DFT results

| Compound | Space group | Case | Method | Cell volume per atom [A^3/atom] |
|---|---|---|---|---|
| B3 AlP | - | - | MS2 | 20.5 |
| NiCu5 | C2/m | -1.5% biaxial strain in the (001) plane | DFT (LDA) | 10.7 |
| Ba2ZrTiO6 | P4/mmm | -2% biaxial strain in the (110) plane | PET-MAD-S 1.6 (machine-learned potential) | 13.4 |
| ordered Mg0.25Zn0.75O | R3m | -1.5% (10-10) biaxial strain | DFT-PBE | 12.2 |